First-principles data

According to HSE, melt-quenched amorphous Si$_{0.65}$Al$_{0.29}$Y$_{0.06}$O$_{x}$N$_{y}$ (N/(N+O) = 0.24) (remark: a learned potential made the glass) has a calculated E$_{gap}$ (incl. tail states) of 4.79 eV.
According to r²SCAN with HSE06's shift, melt-quenched amorphous Zn$_{0.52}$In$_{0.28}$Mg$_{0.2}$O$_{1.14}$ (remark: a learned potential made the glass) has a refractive index (633 nm) of 2.037.
According to r²SCAN with HSE06's shift, melt-quenched amorphous In$_{0.65}$Sn$_{0.24}$Zn$_{0.11}$O$_{1.565}$ (remark: a learned potential made the glass) has a refractive index (633 nm) of 2.136.
According to r²SCAN+rVV10, melt-quenched amorphous As$_{20}$P$_{9}$Si$_{40}$Te$_{31}$ (remark: a learned potential made the glass) has a mass density ρ$_{m}$ of 4.008 g cm⁻³, a Young's modulus of elasticity of 32.1 GPa, an average coordination number of 3.09, an average bond distance of 2.439 Å and an energy of formation of 0.0521 eV per atom.
At the r²SCAN level, melt-quenched amorphous Si$_{0.53}$Mg$_{0.33}$Y$_{0.14}$O$_{1.6}$ (remark: a learned potential made the glass) shows a ΔE$_{f}$ of -3.05 eV per atom.
According to r²SCAN with HSE06's shift, melt-quenched amorphous As$_{17}$Ge$_{50}$Se$_{24}$Te$_{9}$ (remark: a learned potential made the glass) has a refractive index (1550 nm) of 4.066.
According to r²SCAN with HSE06's shift, melt-quenched amorphous Si$_{0.57}$La$_{0.37}$Y$_{0.06}$O$_{x}$N$_{y}$ (N/(N+O) = 0.38) (remark: a learned potential made the glass) has a refractive index (633 nm) of 1.983.
At the r²SCAN level, melt-quenched amorphous Si$_{0.35}$Ti$_{0.07}$Te$_{0.58}$O$_{2}$ (remark: a learned potential made the glass) shows a DC dielectric constant of 13.5.
According to r²SCAN, melt-quenched amorphous Ge$_{26}$In$_{13}$Te$_{61}$ (remark: a learned potential made the glass) has a DC dielectric constant of 25.7.
According to r²SCAN, melt-quenched amorphous In$_{0.6}$Sn$_{0.4}$O$_{1.7}$ (remark: a learned potential made the glass) has a DC dielectric constant of 16.1.
According to r²SCAN with HSE06's shift, melt-quenched amorphous Hf$_{0.55}$Al$_{0.45}$O$_{x}$N$_{y}$ (N/(N+O) = 0.12) (remark: a learned potential made the glass) has a calculated Tauc bandgap E$_{g}$ of 4.56 eV and a refractive index (633 nm) of 1.999.
According to r²SCAN with HSE06's shift, melt-quenched amorphous Al$_{0.3}$Sn$_{0.3}$Zn$_{0.25}$In$_{0.15}$O$_{1.525}$ (remark: a learned potential made the glass) has a refractive index (633 nm) of 1.942.
At the r²SCAN level, melt-quenched amorphous In$_{0.32}$Sn$_{0.3}$Ga$_{0.23}$Zn$_{0.15}$O$_{1.575}$ (remark: a learned potential made the glass) shows a DC dielectric constant of 16.7.
At the r²SCAN with HSE06's shift level, amorphous Ge89Zn11 oxide (remark: a learned potential made the glass) shows a calculated Tauc bandgap E$_{g}$ of 4.42 eV and a refractive index (633 nm) of 1.675.
According to r²SCAN with HSE06's shift, amorphous Ti49Hf31Sr13Ta7 oxide (remark: a learned potential made the glass) has a calculated Tauc bandgap E$_{g}$ of 4.26 eV and a refractive index (633 nm) of 2.162.
At the r²SCAN with HSE06's shift level, melt-quenched amorphous Si$_{0.56}$Mg$_{0.32}$Ba$_{0.12}$O$_{x}$N$_{y}$ (N/(N+O) = 0.46) (remark: a learned potential made the glass) shows a calculated Tauc bandgap E$_{g}$ of 4.60 eV and a refractive index (633 nm) of 1.803.
According to r²SCAN, a-Mo$_{52}$Ta$_{26}$Ti$_{22}$ (remark: a learned potential made the glass) has a mass density ρ$_{m}$ of 10.57 g cm⁻³, an average coordination number of 12.9, an average bond distance of 2.924 Å and an energy of formation of 0.172 eV per atom.
At the r²SCAN with HSE06's shift level, melt-quenched amorphous As$_{25}$Se$_{46}$Si$_{29}$ (remark: a learned potential made the glass) shows a refractive index (1550 nm) of 2.511.
At the r²SCAN level, melt-quenched amorphous As$_{18}$Ge$_{16}$Se$_{55}$Te$_{11}$ (remark: a learned potential made the glass) shows a DC dielectric constant of 11.4.
According to r²SCAN, amorphous Ta57La32Al11 oxide (remark: a learned potential made the glass) has a DC dielectric constant of 19.1.
According to r²SCAN+rVV10, melt-quenched amorphous Si$_{0.39}$C$_{0.61}$ (mass density 2.315 g cm⁻³) (remark: a learned potential made the glass) has a Young's modulus of elasticity of 193 GPa, an average bond distance of 1.841 Å, an energy of formation of 0.467 eV per atom and a p of -5.9 GPa.
According to r²SCAN, melt-quenched amorphous Zn$_{0.6}$Ga$_{0.22}$Hf$_{0.18}$O$_{1.29}$ (remark: a learned potential made the glass) has a DC dielectric constant of 13.9.
According to r²SCAN, melt-quenched amorphous Si$_{0.82}$Y$_{0.18}$O$_{1.91}$ (remark: a learned potential made the glass) has a ΔE$_{f}$ of -3.045 eV per atom.
According to r²SCAN with HSE06's shift, melt-quenched amorphous Hf$_{0.57}$Al$_{0.31}$Ti$_{0.06}$Zr$_{0.06}$O$_{1.845}$ (remark: a learned potential made the glass) has a calculated Tauc bandgap E$_{g}$ of 4.40 eV and a refractive index (633 nm) of 2.009.
According to r²SCAN, amorphous C37H34Si29 at 2.039 g/cm³ (remark: a learned potential made the glass) has a DC dielectric constant of 6.57.
According to a learned potential, melt-quenched amorphous Al$_{0.68}$Si$_{0.2}$Sc$_{0.12}$O$_{1.6}$ has a ρ$_{mass}$ of 2.877 g cm⁻³, a number density n of 81.97 atoms/nm³ and a mean coordination number (CN) of cations of 4.507.
At the r²SCAN with HSE06's shift level, melt-quenched amorphous Si$_{0.64}$C$_{0.2}$H$_{0.08}$N$_{0.08}$ (mass density 2.580 g cm⁻³) (remark: a learned potential made the glass; this method failed a lab check: refractive index) shows a refractive index (633 nm) of 3.373.
At the r²SCAN with HSE06's shift level, melt-quenched amorphous Hf$_{0.76}$Al$_{0.14}$Si$_{0.05}$Zr$_{0.05}$O$_{x}$N$_{y}$ (N/(N+O) = 0.33) (remark: a learned potential made the glass) shows a calculated Tauc bandgap E$_{g}$ of 3.64 eV and a refractive index (633 nm) of 2.296.
According to r²SCAN, melt-quenched amorphous Si$_{0.19}$B$_{0.38}$C$_{0.43}$ (mass density 2.527 g cm⁻³) (remark: a learned potential made the glass) has a DC dielectric constant of 11.3.
At the r²SCAN level, melt-quenched amorphous Hf$_{0.57}$Al$_{0.43}$O$_{x}$N$_{y}$ (N/(N+O) = 0.5) (remark: a learned potential made the glass) shows a DC dielectric constant of 18.1.
At the r²SCAN+rVV10 level, amorphous As22Se61Te17 (remark: a learned potential made the glass) shows a mass density ρ$_{m}$ of 4.675 g cm⁻³, a Young's modulus of elasticity of 15.0 GPa, an average coordination number of 2.26, an average bond distance of 2.477 Å and an energy of formation of 0.0311 eV per atom.
According to r²SCAN, amorphous Zn64In18Sn18 oxide (remark: a learned potential made the glass) has a DC dielectric constant of 14.3.